Simulation summary

ωB97M-V//r²SCAN+rVV10 predicts that HfCl4 adsorbed on α-cristobalite SiO2(101) with 4.9 OCH3 per nm² (coverage 0.61 per nm², intact) (remark: not checked against measurements; distant slab atoms move, so it may depend on the cell's size) has an adsorbate binding energy Eb (more negative = stronger binding) of -1.22 eV.